Calculated properties

When HfPt2Se4Te2 (space group Cm, monoclinic) (-2% equibiaxial strain in (001)) is calculated with rev-vdW-DF2, the near-Fermi-level density of states (DOS, window half-width ≈ 0.2 eV) is 0.275 states/eV per atom, the elastic strain energy is 6.665 meV atom⁻¹ and the mean in-plane normal stress in the tension-positive convention is -2.163 GPa.
We ran r²SCAN on the Co-Ga-Al compound Co3GaAl2 (space group I4/mmm, tetragonal) (I4/mmm site ordering, fraction of unlike pairs = 67%) and found that its density is 7.355 g cm⁻³, its avg. NN distance rNN is 2.448 Å, its a is 3.999 Å and its c lattice constant is 16.97 Å.
We ran HSE06 on BaLaFeSnO6 (space group Pc) (on the lattice of SrLaFeSnO6) and found that its bulk modulus B0 is 190 GPa.
When Mo4ReS9Te (space group Cm, monoclinic) (-1.6% equibiaxial strain in (001)) is calculated with HSE06+D3(BJ) (remark: doubtful: the cells may be in different spin or electronic states, so their differences needn't come from the stated change), the magnetization M is 0.0 μ_B/atom.
We ran r²SCAN on the Hf-Ni-Pd-Sn compound Hf4NiPd7Sn4 (space group P-43m, cubic) and found that its a is 6.523 Å, its density is 11.92 g cm⁻³ and its avg. NN distance rNN is 2.800 Å.
When InGaS2 (space group P3m1) is calculated with HSE06+D3, the computed Eg^dir is 2.074 eV, the elastic stiffness coefficient c11 is 84.04 GPa, the elastic stiffness coefficient c12 is 16.09 GPa, the elastic stiffness coefficient c13 is -11.51 GPa, the elastic stiffness coefficient c33 is 2.44 GPa and the elastic stiffness coefficient c44 is 5.74 GPa.
We ran r²SCAN+rVV10 on SrCa7Ni4 (space group P1) (+1.5% biaxial strain in the (100) plane) and found that its near-Fermi-level density of states (DOS, window half-width ≈ 0.4 eV) is 0.795 states/eV per atom.
In experiments on Ni3Si (Pm-3m), the Young's modulus is 139.3 GPa. When beta1-Ni3Si is calculated with SG4, the near-Fermi-level density of states (DOS, window half-width ≈ 0.2 eV) is 0.560 states/eV per atom, the avg. Fermi velocity vF is 1.491 10⁵ m/s, the G_Hill is 119.0 GPa, the E_Hill is 306.2 GPa, the elastic stiffness coefficient c11 is 351.7 GPa and the elastic stiffness coefficient c12 is 182.8 GPa.